[r2SCAN+rVV10] rhombohedral Ca₃Pm₃Tl₂ON in R3m, no. 160: density = 7.02 g/cm³, energy above competing phases = 28 meV/atom, states at Fermi level = 0.13 per eV per atom
[r2SCAN+rVV10] trigonal Na₂TeI₆ in P3̄1m, no. 162: formation energy = -0.65 eV per atom
[r2SCAN+rVV10] MgCoTe3 in P-3: magnetic moment = 0.00 μB per atom
[r2SCAN+rVV10] VBSeS3 in P-1: largest atomic moment = 1.33 μB, magnetisation = 0.00 T, lead of parallel spins over the best other order = -2 meV per magnetic atom
[r²SCAN] (111) cubic AlSiAsTe surface in F4̄3m, no. 216 (remark: may be polar): surface energy = 0.25 J/m²
[r2SCAN+U] LuCr2Mo5O12 in R3: bulk modulus = 200 GPa
[r2SCAN+U] monoclinic lutetium titanium oxide (LuTiO₃) in Cc, no. 9 (remark: the magnetic order is undecided): largest atomic moment = 0.64 μB, magnetisation = 0.06 T, lead of parallel spins over the best other order = 0.0 meV per magnetic atom
[r2SCAN+DMFT on the frontier bands at 600 K] rhombohedral calcium vanadium oxide (Ca₄V₃O₇) in R3̄, no. 148, bands: r2scan, kelvin: 600: instantaneous local moment along one axis by DMFT on the frontier bands = 2.98 μB